Calculated properties

[r2SCAN] Ge13Si3 (P3m1, #156), As_Ge center (site 1 of 13), 7.69% As: calculated gap between the highest occupied and lowest unoccupied levels = 0.000 eV
[PBEsol] K2Li2HfTiN4 (I-42m, #121): static k value = 11.6
[LDA] TiGeSi (C2/c, #15), (001) slab, 6.5 Å film (remark: doubtful: it includes the strain energy of another functional's geometry): E_surf = 2.07 J m-2
[r2SCAN] IrPd2NiGe2 (P-4m2), (001) surface, 12.7 Å film: DOS near E_F (about ±0.2 eV) = 0.429 states/eV per atom
[LDA] FeOCl (Pmmn), sheet, 1 layer (remark: not the ground state): DOS near E_F (about ±0.2 eV) = 1.211 states/eV per atom, degree of spin polarisation around E_F = -46.19 %, maximum local spin moment = 3.111 μB
[HSEsol] InGaPAs (P3m1, #156), (11-20) slab, 6.1 Å film: calculated lowest direct band-gap energy E_dir = 1.874 eV
[mBJ] Lu2VAsS8 (I-4m2, #119): calculated E_g = 1.28 eV
[HSE06@PBE] LiBGeO4 (I-4), (100) surface, 6.8 Å film: calculated lowest direct band-gap energy E_dir = 5.121 eV
[PBEsol] Gd2Bi4O8ICl (I4/mmm, #139): crystal density = 8.517 g/cm^3, mean distance to the closest neighbouring atom = 2.412 Å, lattice constant a = 5.509 Å, c = 18.51 Å, average distance d_avg from I to the 20 nearest atoms = 3.682 Å, average distance d_avg from Cl to the 20 nearest atoms = 3.680 Å
[r2SCAN] PtTe (R-3m, #166), Pt_i^{0} center, 28-atom cell, Te-rich (remark: doubtful: it includes the strain energy of another functional's geometry): defect formation enthalpy ΔH_f = 1.63 eV
[PBE+D3(BJ)] TaW3S4Se4 (P3m1, #156), V_S^{0} center (site 3 of 4), 36-atom cell: DOS near E_F (about ±0.4 eV) = 0.210 states/eV per atom
[optB88-vdW] Sr3LaSi8 (R32, #155), Ge_Si center (site 1 of 2), 1 in 16 (remark: doubtful: it includes the strain energy of another functional's geometry): energy of substitution = -0.09 eV
[r2SCAN] Li2MgAg4Cd (R-3m, #166), In_Cd center, 1 in 4: DOS near E_F (about ±0.4 eV) = 0.285 states/eV per atom
[PBEsol] Ba3Zr2Nb2O12 (R-3m, #166): atomic volume = 14.4 Å^3/atom
[SCAN] rock-salt lead monotelluride (Fm-3m, #225), (001) slab, 19.3 Å film (remark: doubtful: it includes the strain energy of another functional's geometry): E_surf = 0.20 J m-2
[r2SCAN] β-potassium bismuth disulfide, V_Bi^{0} center, 28-atom cell: average displacement of first-nearest-neighbor atoms away from the defect site = 0.182 Å, largest displacement of a host atom = 0.223 Å
[PBE] Ni3Au2 (R-3m, #166) (remark: doubtful: it includes the strain energy of another functional's geometry): formation energy per atom = 0.25 eV atom⁻¹
[r2SCAN] Al2Cu (P-3m1), Au substituting for Cu, under +2% of biaxial strain in the (0001) plane ({111} on the underlying cubic axes), 1 in 9: DOS near E_F (about ±0.4 eV) = 0.272 states/eV per atom
[MACE-MPA-0 (machine-learned potential)] Pd12In3Pb (Im-3m): formation energy per atom = -0.41 eV atom⁻¹
[PBE+D3] Mg2ZnCl6 (C2/m, #12), 2D sheet, 1 layer (remark: doubtful: it includes the strain energy of another functional's geometry): formation energy per atom = -1.65 eV atom⁻¹
[PBE] niobium monoarsenide (NbAs) (I41md, #109), (100) slab, 6.9 Å film: work function Φ = 4.55 eV
[WC] ScNi2Si2 (I4/mmm, #139): DOS near E_F (about ±0.4 eV) = 0.642 states/eV per atom
[PBEsol] marcasite-type nickel diarsenide, (100) slab, 7.1 Å film: E_surf = 1.48 J m-2
[PBE] GaSe, sheet (remark: doubtful: it includes the strain energy of another functional's geometry): formation energy per atom = -0.59 eV atom⁻¹